Calculated properties

* indium phosphide, C_P-V_P pair, charge 0, atom: P with 4 In at 2.53 to 2.59 Å, 4.2 Å from the defect: r2SCAN meta-GGA net Bader charge on P in the ground state -0.82 e, defect-induced change in the Bader charge on phosphorus 0.00 e